DFT-PBEsol predicts that neutral lithium in an interstitial position in hafnium zirconate [No. 115] (24-atom host supercell) (remark: doubtful) has a net spin magnetisation per cell of 0.293 μ_B and a maximum atom-resolved spin moment of 0.044 μ_B.

HSE06@PBE predicts that a Ga₂AlSb₃(100) slab [No. 119] (t_film = 8.8 Å) has a calculated band-gap energy of 1.21 eV.

WC gives SnSiGe2 [P3m1] a mean density of states in a window of roughly ±0.2 eV centred on EF of 0.071 states/eV per atom.

vdW-DF predicts that a neutral indium monovacancy in corundum-type diindium trioxide (30-atom host supercell) has a net spin magnetisation per cell of 3 μ_B and a maximum atom-resolved spin moment of 0.585 μ_B.

DFT-PBEsol gives a SnSiO₄(100) slab [No. 31] (t_film = 8.9 Å) an average distance from each atom to its closest neighbor of 1.813 Å, a film thickness measured between the outermost atomic centers of 8.242 Å and a minimum atomic pair distance r_min of 1.643 Å.

PET-OMAD-S (machine-learned potential) gives TiTaNbAl9 [Cm] a B0 of 113 GPa.

DFT-PBEsol gives a film with its surfaces parallel to the (001) planes of CaAg (roughly 14 Å in thickness, outermost Ag sites occupied by Zn) a mean density of states in a window of roughly ±0.2 eV centred on EF of 0.711 states/eV per atom.

DFT-PBE gives a B1 hafnium(III) nitride(001) slab (t_film = 4.5 Å) an average distance from each atom to its closest neighbor of 2.241 Å, a film thickness measured between the outermost atomic centers of 2.350 Å and a minimum atomic pair distance r_min of 2.241 Å.

DFT-PBE gives CSi₃ [No. 156] a mean density of states in a window of roughly ±0.2 eV centred on EF of 0.238 states/eV per atom and a mean Fermi velocity ⟨vF⟩ of 5.343 10⁵ m/s.

DFT-PBEsol predicts that a ScGaN₂(112̄0) slab [No. 156] (t_film = 5.1 Å) (remark: doubtful: it includes the strain energy of another functional's geometry) has an E_surf of 1.64 J m⁻².

DFT-PBEsol predicts that half-Heusler LuNiSb [F-43m] has a calculated band-gap energy of 0.20 eV.

DFT-HSE06 predicts that a PbSnTe₂(110) slab [No. 123] (t_film = 12.7 Å) has an electron affinity χ of 3.39 eV.